r²SCAN predicts that B substituting for Si at the coincidence interface of C54 TiSi$_{2}$(001) with bcc Ta(110) (most stable site, one solute atom per 1.18 nm², matched at 6:15 surface cells, rotated by 10.7°, Ta strained by 1.6% and 0.2%, with a the shortest axis and c the longest) (remark: an idealized interface, with no sites tried inside the Ta) has a shortest B-Si distance from the solute of 2.07 Å, a shortest B-Ti distance from the solute of 2.39 Å, a shortest B-Ta distance from the solute of 2.42 Å, a Bader charge of the B solute of -1.61 e and a Voronoi volume of the B solute of 10.6 Å³.